Calculated properties

Hf6Nb2VIn3 [Cmmm] | PBEsol+DMFT | long-time d-shell moment in the paramagnet (maximum over sites): 1.281 μ_B | largest unscreened (instantaneous) d-shell local moment: 2.195 μ_B | QP mass enhancement: 1.513
Ba2SrMn2O8 [R-3m] | r²SCAN | maximum zone-centre phonon frequency ω_max of the modelled cell: 874.4 1/cm | max. atomic spin moment ms: 1.538 μ_B
tungsten mononitride [Cm] | GGA-PBEsol | N(E) within ~0.2 eV of EF: 0.131 states/eV per atom | direction-averaged ρλ: 41.45 10⁻¹⁶ Ω m²
Ga4PAs2N [Amm2] | r²SCAN | E_f: -0.29 eV/atom
In2AlGaTe6 [P1] | GGA-PBEsol (remark: doubtful) | conduction-band effective mass: 0.31 m0
Ag2TlBiCl6 [R3] | r2SCAN+SOC | average volume per atom: 28.3 Å^3/atom
HfZrTaNb5S12 [P1] | TPSS (remark: doubtful: it includes the strain energy of another functional's geometry) | E_f: -1.12 eV/atom
Cd3Nb2O8 [C2/m] | DD-RSH-CAM | computed lowest direct band-gap energy E_dir: 6.208 eV
MgInBr2Cl [P4/mmm], +1% uniaxial strain along [110] | HSE | computed Eg: 3.55 eV
Zn4S3Te [R3m] | DFT-LDA | average volume per atom: 20.6 Å^3/atom
Sc3GeSe2 [Immm], +1.5% uniaxial strain along [100] | r²SCAN | average volume per atom: 20.8 Å^3/atom
Sc2AsSe [P63/mmc] | GGA-PBEsol | B0: 91 GPa